Computed values

Task: estimate the ωB97M-V//r2SCAN+rVV10 result for the reaction O-H* + Mo(cht)(CO)3 → O-Mo(CO)3(cht·H)* (Mo(cht)(CO)3 = tricarbonyl(cycloheptatriene)molybdenum) on β-Si3N4(0001) with surface group densities of 6.0 nm⁻² (OH) and 6.0 nm⁻² (NH) (supercell area of 1.50 nm²) (remark: r2SCAN+rVV10 missed its lab check on barriers; the slab has a lower form).
Answer: activation energy from the adsorbed state 1.51 eV and energy of the transition state with respect to the separated reactants 0.64 eV

Q: What does harmonic transition-state theory on r2SCAN+rVV10//rev-vdW-DF2 give for SiHOH(a) → SiOH(a) + H(a) on the Si-terminated (110) face of Mo3Si (remark: the same calculation in rev-vdW-DF2 missed its lab check on barriers)?
A: The log10 kf(200 °C) in s⁻¹ is 10.1, the log10 kf(300 °C) in s⁻¹ is 10.7 and the log10 kf(400 °C) in s⁻¹ is 11.1.